Computed values

According to PBEsol at r2SCAN's lattice, the P_O defect in monoclinic InGaZnO4 (space group #10) (Ga and Zn arranged in rows, Cs-symmetric defect in the -1 charge state) (remark: the structure may be metastable in r2SCAN) has a d(P–Zn) at the defect of 2.160 Å.